r²SCAN predicts that Na₄ZnAs₂ in No. 166 has an average volume per atom of 27 Å3/atom.

PBEsol predicts that ordered BeHg₀.₅Zn₀.₅Se₂ in No. 8 has a conduction-band effective mass of 0.12 m_e.

r²SCAN predicts that Y₂CuTe in No. 160 has a ρ of 5.718 g cm⁻³, a mean nearest-neighbor separation of 2.919 angstrom, a lattice constant a of 4.173 angstrom, a lattice constant c of 21.32 angstrom and an average of the 6 shortest interatomic distances from the Cu site of 2.846 angstrom.

r²SCAN predicts that ordered Ta₁.₅Nb₀.₅VN₃ in No. 174 has an average volume per atom of 11 Å3/atom.

HSE06 gives Sr₂WO₅ in No. 15 a smallest first-neighbour distance of tungsten of 1.889 angstrom and a maximum first-shell bond length around tungsten of 1.950 angstrom.

r²SCAN predicts that Co2N in Pnnm (+3.6% shear strain between [010] and [100]) has a frequency of the lowest Γ-point optical mode (negative values denote imaginary frequencies) of 120.0 cm⁻¹.

PBEsol gives MoNi₂ in No. 63 a ΘD (elastic) of 459.8 K.

PBEsol predicts that Ba₂CuNiO₄ in No. 12 ((001) biaxial strain, ε = -3%) has a largest atomic spin magnetic moment of 0.479 μ_B, an energy difference ΔE with respect to the unstrained lattice of 18.48 meV atom⁻¹ and a mean biaxial stress (tension positive) of -6.713 GPa.

r²SCAN predicts that ZnCd₂Al₂Se₆ in No. 1 has a formation energy from the elements of -0.9 eV per atom.

PET-OMat-S (machine-learned potential) predicts that ordered Mg₀.₄Hg₀.₂Zn₀.₄Se in No. 160 has a frequency of the lowest Γ-point optical mode (negative values denote imaginary frequencies) of 22.53 cm⁻¹.

PBEsol predicts that Al2InGa2As5 in Cm has a Vickers hardness (empirical model) of 5.682 GPa, an isotropic aggregate VP of 4.957 km s⁻¹, a transverse wave speed cT in a polycrystalline solid of 2.807 km s⁻¹ and a ΘD (elastic) of 323.3 K.

TPSS predicts that LiBeP in No. 194 has a calculated energy band gap of 0.0 eV.

r2SCAN+rVV10 gives Ta₄CoSi in No. 97 (+0.8% axial strain in the [110] direction) a density of states N(E) averaged over approximately EF ± 0.2 eV of 0.856 states/eV per atom, an energy difference ΔE with respect to the unstrained lattice of 1.034 meV atom⁻¹ and a longitudinal stress in uniaxial tension (+) or compression (−) of 2.535 GPa.

AM05 predicts that Sc₂PdZn in No. 123 has a density of states N(E) averaged over approximately EF ± 0.4 eV of 0.739 states/eV per atom.

HISS gives Y6Pd2LiAg3 in I4mm a density of states N(E) averaged over approximately EF ± 0.4 eV of 0.571 states/eV per atom.

PET-OMAD-S (machine-learned potential) gives ordered MgSe₀.₅Te₀.₅ in No. 166 an average volume per atom of 23 Å3/atom.

PBEsol predicts that TaV₂MoS₆ in No. 146 (P = 5 GPa) has an average volume per atom of 15 Å3/atom.

HSE06 gives SrGa3Si in I4mm (remark: without LO-TO splitting) a top zone-centre optical mode of 329 cm⁻¹.

PBEsol gives ScTiP2 in R-3m (at 15 GPa) a density of states N(E) averaged over approximately EF ± 0.2 eV of 0.441 states/eV per atom and an average band velocity magnitude at EF of 4.941 10⁵ m/s.

N12-SX predicts that Y₂InSn in No. 38 has a density of states N(E) averaged over approximately EF ± 0.2 eV of 0.508 states/eV per atom and an average band velocity magnitude at EF of 5.351 10⁵ m/s.

LDA predicts that LiO₂ in No. 14 has a calculated energy band gap of 0.3 eV.

WC gives Cu2ZnSnSe4 in P-42m a density of states N(E) averaged over approximately EF ± 0.4 eV of 0.241 states/eV per atom.

WC gives ordered Mg₀.₅Cd₀.₅S in No. 141 a calculated smallest direct gap of 1.446 eV.

SevenNet-l3i5 (machine-learned potential) predicts that LuInAl2O6 in P-3m1 (remark: without LO-TO splitting) has a top zone-centre optical mode of 746 cm⁻¹.

PBEsol gives TiAu₂Ga in No. 225 a formation energy from the elements of -0.4 eV per atom.

PBEsol predicts that CaLaPt₂As₂ in No. 164 has a density of states N(E) averaged over approximately EF ± 0.2 eV of 0.347 states/eV per atom, a Voigt–Reuss–Hill shear modulus of 38.25 GPa, an aggregate Young's modulus Y (VRH) of 101.1 GPa, a C11 of 200.4 GPa, a C12 of 124.0 GPa and a C13 of 47.41 GPa.

r²SCAN gives FeNi₃S₄ in No. 215 (remark: doubtful) a frequency of the lowest Γ-point optical mode (negative values denote imaginary frequencies) of 111.3 cm⁻¹.

HSE06 predicts that V in Im-3m (-1.5% uniaxial strain along [111]) has an average band velocity magnitude at EF of 5.219 10⁵ m/s.

PET-OMat-S (machine-learned potential) gives TaIr in No. 123 a compression modulus of 261 GPa.

r²SCAN predicts that Zn4Si in I-42m (on the lattice of Au4Si) (remark: without LO-TO splitting) has a top zone-centre optical mode of 292 cm⁻¹.

r²SCAN gives Tl2S in P-3m1 (on the lattice of Tl2Se) a frequency of the lowest Γ-point optical mode (negative values denote imaginary frequencies) of 43.45 cm⁻¹.

HSE06 gives Y₂PtPd in No. 225 (remark: doubtful: it includes the strain energy of another functional's geometry) a formation energy from the elements of -1.2 eV per atom.